Computed values

[HSE06 on r²SCAN geometries] amorphous InGaZnO₄ with a low mass density of 5.24 g cm⁻³, O atom (bonded to 2 In, 1 Ga and 1 Zn; 2.82 Å from the defect) at interstitial H (charge +1; as a hydroxyl; nearest metals Ga at 2.5 Å, Zn at 2.7 Å, In at 2.9 Å, Ga at 3.0 Å and In at 3.0 Å) (remark: such values missed their lab check; a learned potential made the glass): ¹⁷O C_Q = 2.52 MHz